beta-silicon nitride (P6₃/m), zinc-for-silicon substitution, most stable configuration of each charge state by DFT (r2SCAN) (remark: not checked against measurements) → transition level above valence band (-1/-2) 1.01 eV, pressure coefficient of the transition level's height above the valence band (-1/-2) 3 meV/GPa, pressure coefficient of the transition level's depth below the conduction band (-1/-2) 11 meV/GPa
alpha-gallium nitride, germanium-for-nitrogen substitution, μ_tot(q = +5) = 0 μB, μ_tot(q = +4) = 1 μB, q = +4 in a metastable atomic configuration by hybrid DFT (HSE06) (remark: it has rearranged away from the named sites; the same atoms are lower as another defect; one charge is never the lowest (negative U); an unsure charge correction) → transition level above valence band (+5/+4) 0.87 eV, transition level below conduction band (+5/+4) 2.34 eV
monoclinic hafnia, oxygen monovacancy paired with the hydrogen interstitial, most stable configuration of each charge state by DD-r2SCAN (remark: not checked against measurements) → transition level above valence band (-1/-2) 5.95 eV, pressure coefficient of the transition level's height above the valence band (-1/-2) 17 meV/GPa, pressure coefficient of the transition level's depth below the conduction band (-1/-2) -9 meV/GPa
2H-molybdenum ditelluride, boron interstitial by DD-RSH-CAM (remark: a lower state may be missing; a charge may not be stable; this method missed its lab check) → transition level above valence band (+1/0) 0.54 eV, transition level below conduction band (+1/0) 0.60 eV, transition level above valence band (0/-1) 0.74 eV, transition level below conduction band (0/-1) 0.40 eV
HfZrO4 (P-1), Zn on Zr's site, an ordered alloy by DD-RSH-CAM → transition level above valence band (0/-2) 2.08 eV, transition level below conduction band (0/-2) 4.44 eV
S on Ge's site in free-standing monolayer GeS (puckered) by dielectric-dependent range-separated hybrid r2SCAN (remark: the same atoms are lower as another defect; a charge is only barely stable; such values missed their lab check) → transition level above valence band (+1/0) 0.54 eV, transition level below conduction band (+1/0) 2.92 eV, transition level relative to the vacuum level (+1/0) -5.60 eV
Ti_Mo in free-standing monolayer 2H-MoSe₂ by rev-vdW-DF2 (remark: such values missed their lab check) → transition level above valence band (+1/0) -0.19 eV, transition level below conduction band (+1/0) 1.68 eV, transition level relative to the vacuum level (+1/0) -5.72 eV, transition level above valence band (0/-1) 0.55 eV, transition level below conduction band (0/-1) 0.94 eV, transition level relative to the vacuum level (0/-1) -4.98 eV
MgO (Fm-3m), interstitial Li by r2SCAN with HSE06 band edges + a hydrogenic model with r2SCAN's band mass (remark: a lower state may be missing; the host's gap may be too narrow) → transition level above valence band (+1/0) 6.49 eV, transition level below conduction band (+1/0) 0.05 eV